Computed values

SevenNet-0 (machine-learned potential) gives an antimony-on-tin substitution (SbSn) in SnGeSi2O8 (space group P2/m) (sublattice concentration 1/4) an energy of substitution of 1.2 eV.

TPSS gives a germanium-on-arsenic substitution (GeAs) (next to 2 Al and 2 In) in In2AlAs3 (space group C2221) (sublattice concentration 1/12) (remark: doubtful: it includes the strain energy of another functional's geometry) an energy of substitution of 1.5 eV.